Simulation summary

Formula, Symmetry, Case, Theory, Remark, Result
zirconium disulfide, Fm-3m, -, PBEsol, -, density of states within about 0.4 eV of the Fermi level 0.379 states/eV per atom
Sr4CdInSi2, Pmm2, "(1,1) superlattice", revTPSS, -, density of states within about 0.4 eV of the Fermi level 0.605 states/eV per atom
FeCoPt6, Fm-3m, "(1,1) superlattice", r2SCAN, -, density of states within about 0.4 eV of the Fermi level 0.736 states/eV per atom; spin polarisation near the Fermi level -17.35 %; largest spin moment on one atom 3.523 μB; orbital moment of the most magnetic element 0.085 μB
VWB2, Imm2, -, PBEsol, -, density of states within about 0.4 eV of the Fermi level 0.517 states/eV per atom
SrCaGe2N2, P4mm, "(1,1) superlattice", HSE06, -, density of states within about 0.4 eV of the Fermi level 0.150 states/eV per atom; shear modulus (Hill average) 45.18 GPa; Young's modulus (Hill average) 113.7 GPa; highest zone-centre vibration of the computed cell 759.6 cm⁻¹; Poisson's ratio (Hill average) 0.259; longitudinal speed of sound in a polycrystal 5.351 km/s
Nb3Si, Pmmn, -, AM05, -, density of states within about 0.4 eV of the Fermi level 0.765 states/eV per atom
HfNi4Ag, F-43m, -, LDA, -, density of states within about 0.4 eV of the Fermi level 0.778 states/eV per atom
AuIn, Pnma, -, HSE06, -, density of states within about 0.4 eV of the Fermi level 0.267 states/eV per atom
BaPtSnGe2, I4mm, -, MS2, -, density of states within about 0.4 eV of the Fermi level 0.362 states/eV per atom
MgCu2SnSe2S2, P2, 1 + 1 superlattice, SCAN+rVV10, -, density of states within about 0.4 eV of the Fermi level 0.178 states/eV per atom
HfZrZnN, Amm2, "(1,1) superlattice", SG4, -, density of states within about 0.4 eV of the Fermi level 0.430 states/eV per atom
FeCo2Pt2Pd3, P4/nmm, "(2,2) superlattice", SOGGA, -, density of states within about 0.4 eV of the Fermi level 1.065 states/eV per atom; spin polarisation near the Fermi level -31.86 %; largest spin moment on one atom 2.952 μB
HfZrSiGeSe8, P2, "(2,2) superlattice", r2SCAN, -, density of states within about 0.4 eV of the Fermi level 0.186 states/eV per atom
HfZrNi2Si4, P4mm, -, LDA, -, density of states within about 0.4 eV of the Fermi level 0.615 states/eV per atom
silver indium selenide, R3m, -, PBEsol, -, density of states within about 0.4 eV of the Fermi level 0.190 states/eV per atom
SrNiRuSiGe, Imm2, "(1,1) superlattice", PBEsol, -, density of states within about 0.4 eV of the Fermi level 0.443 states/eV per atom
ZrTiSe2S2, P21/m, 2 + 2 superlattice, LDA, -, density of states within about 0.4 eV of the Fermi level 0.235 states/eV per atom
Zr4In2AlGa, Cmmm, "(1,1) superlattice", HSE06, -, density of states within about 0.4 eV of the Fermi level 0.523 states/eV per atom
Y3Sc3Zn2N2, R-3m, "(1,1) superlattice", r2SCAN-L, -, density of states within about 0.4 eV of the Fermi level 0.784 states/eV per atom
CoInSn, P4/nbm, "(2,2) superlattice", HSE06, -, density of states within about 0.4 eV of the Fermi level 0.386 states/eV per atom
Zr2CuAsP, P3m1, "(2,2) superlattice", SCAN+rVV10, -, density of states within about 0.4 eV of the Fermi level 0.408 states/eV per atom
TiNbCoNiCu2, P3m1, "(1,1) superlattice", PBEsol, -, density of states within about 0.4 eV of the Fermi level 0.852 states/eV per atom
Fe2CoAl4, I4/mmm, -, OFR2, "doubtful: the average over energy may be far from the value at the Fermi level itself, and can even change the other way", density of states within about 0.4 eV of the Fermi level 0.743 states/eV per atom
MoCo4Pt, F-43m, -, r2SCAN, doubtful, density of states within about 0.4 eV of the Fermi level 1.073 states/eV per atom; spin polarisation near the Fermi level -48.93 %; largest spin moment on one atom 1.887 μB